adsorbed AlClI3 on Al-terminated Al3Ta(110) / rev-vdW-DF2 (remark: a bond is so stretched that an adsorbate may be little more than its pieces) / adsorbate net charge from Bader charge analysis: -1.57 e / adsorption-induced work function shift Δφ for a surface area of 1.4 nm² per adsorbate: 0.81 eV / harmonic ν_max of the adsorbate: 434 cm-1
bare Co(0001), C atom (in C8H10O2Ru; bonded to 3 C and Ru; one of 2 alike) of the adsorbed product of the step Ru(dmbd)(CO)3 → Ru(dmbd)(CO)2* + CO* (dmbd = 2,3-dimethylbutadiene), coverage 1.19 per nm² / PBEsol ΔSCF on r2SCAN+rVV10 geometries (remark: its lab check passed, but had no case like this; the product may have lower forms; a charge-transfer final state, so the main line may lie higher) / C 1s XPS peak position on a Fermi-referenced binding-energy scale calibrated with one measured line: 284.72 eV